Calculated properties

With scalar-relativistic r2SCAN, we obtain for a free pair of neutral magnesium and gold atoms (lowest-lying state found, rV(r)/(Z_1Z_2) in atomic units) (remark: not checked against measurements) a screening function at an interatomic distance of 2 Å of -0.000126 and a screening function at an interatomic distance of 2.2 Å of -0.000296.
Calculations on a free-standing 0.8 nm diameter [110] nanowire of IrAl [Pm-3m] (wire stoichiometry Al8Ir8, 16 atoms in the 1D unit cell) with RPBE on rescaled r2SCAN geometries (remark: not checked against measurements) yield a formation energy per atom relative to the parent bulk crystal at 0 K of 1.014 eV/atom and an energy relative to bulk, normalised to the nominal surface area (T = 0 K) of 2.37 J/m2.
With transition-state theory on ωB97M-V//PBE0-D3(BJ), we obtain for the gas-phase reaction MoCl4(PMe3)2 + SiH4 → MoHCl3(PMe3)2 + SiH3Cl (remark: not checked against measurements; oxidative addition wasn't searched) a log10(k′/s⁻¹), with k′ the pseudo-first-order rate constant at 100 Pa co-reactant and 200 °C of -14.5, a log10(k′/s⁻¹), with k′ the pseudo-first-order rate constant at 100 Pa co-reactant and 300 °C of -11.8 and a log10(k′/s⁻¹), with k′ the pseudo-first-order rate constant at 100 Pa co-reactant and 400 °C of -9.8.
Calculations on the third intermediate in the aqueous cleavage of the Si-N bond of Si(NH2)3-NHSiH3 (a cluster model of silicon nitride) by water (helped by H2SO4) (3 further explicit waters, etchant at 1 mol/L, its parts already together, associative path; at this point: adduct) with ωB97M-V/SMD//B3LYP-D4 yield a Wiberg bond index (WBI) for the Si-N bond to the departing group of 0.84, a net atomic charge of the silicon centre from intrinsic atomic orbitals of 1.76 e, a charge of the departing N atom in the intrinsic atomic orbital basis of -1.17 e and a Wiberg bond order of the new Si–O bond of 0.78.
With RPBE//rev-vdW-DF2, we obtain for the dissociation of adsorbed Al(CH3CH(CH2)CH3)2F into adsorbed Al(CH3CH(CH2)CH3)F and CH3CH(CH2)CH3 on Al/Rh-terminated RhAl(110) a barrier height from the adsorbed reactant to the transition state of 0.20 eV and a transition-state energy referenced to the vapor-phase reactant of -0.13 eV.
Calculations on Co solute at the Σ7(321)[-111] STGB of fcc Rh (substitutional at a Rh site 1.4 Å from the GB plane, one solute per 0.81 nm²) with DFT-r2SCAN (remark: this method missed its lab check) yield a dopant or impurity segregation energy, bulk Rh substitutional site as zero (negative if trapped) of 0.03 eV.
Calculations on MoCl5 adsorbed on a full inhibitor layer of butanethiol (bound by BuSH → C4H9S* + ½ H2; 5.6 per nm²), less one molecule per cell, on pristine TiN(100) (1.78 nm² supercell) with transition-state theory on r2SCAN+rVV10 (remark: not checked against measurements; the adsorbed precursor is ionized, so this holds only at about one per cell; the reference layer relaxed to a lower form; with estimated vibrations) yield an Arrhenius parameter Ea of molecular desorption at 400 °C of 1.02 eV, a log10 of the desorption prefactor of the molecularly adsorbed species in s⁻¹ at 400 °C of 16.8, a log10 of the molecular desorption rate constant in s⁻¹ at 250 °C of 7.0, a log10 of the molecular desorption rate constant in s⁻¹ at 400 °C of 9.2 and a log10 of the molecular desorption rate constant in s⁻¹ at 550 °C of 10.6.
Calculations on an O atom (bonded to 2 Ga and 1 Zn; 2.60 Å from the defect) at interstitial H (charge -1; as H on metal; nearest metals Ga at 1.7 Å, Zn at 1.9 Å, Ga at 2.4 Å, Ga at 2.6 Å and Ga at 3.2 Å) in a-InGaZnO4 (cooling rate 3 K/ps) with DFT-r2SCAN (remark: not checked against measurements; a learned potential made the glass; usually not the lowest form at this charge; without the cell's charged background, about 0.2 eV higher per unit of positive charge; with the core hole its sign may differ) yield an initial-state O 1s binding energy relative to the average for oxygen in the defect-free film of 0.24 eV and an initial-state O 1s core-level binding energy shift relative to the same atom in the defect-free structure of -0.08 eV.
Calculations on a free pair of neutral yttrium and indium atoms (state: lowest found, energy reference: free atoms) with scalar-relativistic CCSD(T) (remark: not checked against measurements) yield an interaction energy ΔE_int at 0.9 Å of 353.1 eV, an interaction energy ΔE_int at 1 Å of 224.9 eV, an interaction energy ΔE_int at 1.1 Å of 148.4 eV, an interaction energy ΔE_int at 1.2 Å of 100.4 eV, an interaction energy ΔE_int at 1.3 Å of 68.93 eV and an interaction energy ΔE_int at 1.4 Å of 47.58 eV.
With ωB97M-V/SMD//B3LYP-D4 with 12 explicit outer waters plus a DLPNO-CCSD(T) correction found without them, we obtain for the aqueous complexation reaction [Pd(NH2OH)(H2O)3]2+ + NH2OH = [Pd(NH2OH)2(H2O)2]2+ + H2O (ligand, in any protonation state: hydroxylamine) (remark: the same calculation in ωB97M-V/SMD missed its lab check; the method's mean absolute error on like measurements is 2.3 log units; a structure keeps a stray imaginary mode) a binding constant expressed as log10 K at 25 °C of 10.7.
Calculations on substrate-free 1L 1T-HfS2 containing an intralayer Hf interstitial with rev-vdW-DF2 (remark: depends on the cell's size; a carrier spreads over the cell; the same atoms are lower as another defect; not checked against measurements) yield a neutral formation energy referenced to hcp Hf of 1.81 eV, a neutral defect formation energy (Hf-rich) of 1.81 eV and a neutral defect formation energy (S-rich) of 6.53 eV.
Calculations on Nb–O bond cleavage in NbO(OH)2-ONbO(OH)2 (a cluster model of Nb2O5) by H3PO4 in aqueous solution (1 M etchant, 3 more waters treated explicitly, bond from the metal to the incoming group forms first) with ωB97M-V/SMD//B3LYP-D4 (remark: this method missed its lab check; in ωB97M-V/SMD it lies below a neighboring minimum, so is no barrier from that side; includes the metal's uptake of water; the metal may hold too few waters; forms with a further bridge, which can be much lower, were left out) yield a ΔG of TS2 vs. separated reactants (H transfer, 25 °C) of -9.2 kJ/mol and a ΔG(TS4) vs. separated reactants (Nb–O cleavage, 25 °C) of -5.5 kJ/mol.